Q: What does r2SCAN meta-GGA give for a nickel atom occupying a rhodium lattice site (Ni$_{\mathrm{Rh}}$) in tetragonal IrRhIn$_2$ (P4/mmm, tetragonal) (sublattice concentration 1/8)?
A: The lattice constant a is 4.595 Å, the lattice constant c is 3.136 Å, the mean distance from the doped site to its 8 nearest neighbours is 2.761 Å and the change in volume per atom is -0.325 %.

Q: What does TASK give for the (100) surface of Mg2C3 (Pnnm) (15.8 Å film)?
A: The ionization energy is 4.70 eV.